DFT results

[r2SCAN+rVV10] HgScI5 [I-4]: formation enthalpy = -0.88 eV/atom
[HSE06] trigonal AlSiTe3 [P-31m]: calculated direct band gap = 1.86 eV